First-principles data

Li14P2N6O3 (space group P-3), -2.4% biaxial strain parallel to (0001) / DFT (r2SCAN) / energy relative to the unstrained structure: 8.119 meV per atom / direction-averaged in-plane stress σip (positive for tension): -5.779 GPa
Pt7Sn (space group Fm-3m) / DFT (r2SCAN) / cell volume per atom: 15.8 Å³/atom
CaZn (space group Pm-3m) / mBEEF / cell volume per atom: 25.3 Å³/atom
Ni9ZnGa2 (space group P4/mmm) / PET-OMat-S (machine-learned potential) / formation energy per atom: -0.22 eV per atom
InGa4AlP6 (space group Pmm2) / DFT (r2SCAN) / formation energy per atom: -0.52 eV per atom
In5NAs4 (space group I4/mmm) / PET-OMat-S (machine-learned potential) / G_VRH: 22.38 GPa / modulus of elasticity (Hill average): 59.11 GPa / elastic modulus C11: 94.32 GPa / elastic modulus C12: 58.73 GPa / elastic modulus C13: 33.77 GPa / elastic modulus C33: 69.41 GPa
W2MoCo3 (space group Pmm2), +1.2% biaxial strain parallel to (010) / hybrid DFT (HSE06) / cell volume per atom: 12.9 Å³/atom
Fe7Co2 (space group P-3m1), +1.5% (0001) biaxial strain, out-of-plane dimension fixed / DFT (r2SCAN) / DOS near EF (about ±0.2 eV): 0.375 states/eV per atom / spin polarization around the Fermi energy: -34.12 % / maximum local spin moment: 2.854 μB
Ba2Ag2ZnO2S2 (space group I4/mmm) / DFT (PBEsol) / wavenumber of the lowest-lying optical phonon at the Brillouin zone centre (negative if imaginary): 48.96 1/cm
CsSnI2Br perovskite (space group P4/mmm) / r²SCAN+rVV10 (remark: doubtful: it includes the strain energy of another functional's geometry) / relative energy vs. the Pmmm polymorph: -23.84 meV per atom
NiAl3 (space group P63/mmc) / hybrid DFT (HSE06) / theoretical electronic band gap: 0.00 eV [measured: NiAl3 (Pnma): band gap = 0 eV (metallic, no gap)]
Mg3CdIr4Rh4Al4 (space group P-43m) / optB88-vdW (remark: doubtful) / DOS near EF (about ±0.4 eV): 0.345 states/eV per atom
HfCuIn (space group P-62m), +0.5% biaxial strain in the (0001) plane / DFT (PBEsol) / theoretical electronic band gap: 0.00 eV
Cd2MgSSe2 (space group P-3m1) / PET-OMAD-S (machine-learned potential) / wavenumber of the lowest-lying optical phonon at the Brillouin zone centre (negative if imaginary): 64.64 1/cm
CO2 (space group P42/mnm) / HSE06+D3 / lattice constant c: 4.817 Å / theoretical density: 1.613 g/cc / mean nearest-neighbor separation: 1.162 Å / minimum first-shell distance around C: 1.162 Å / largest C–ligand distance in the first coordination shell: 1.162 Å [measured: CO2 (cubic, Pa-3): density = 1.56 g/cm³ (194 K)]
Mn3Rh (space group P-4m2), applied [001]–[110] shear of +1.8% / DFT (PBEsol) / magnetic moment: 0.00 μB per atom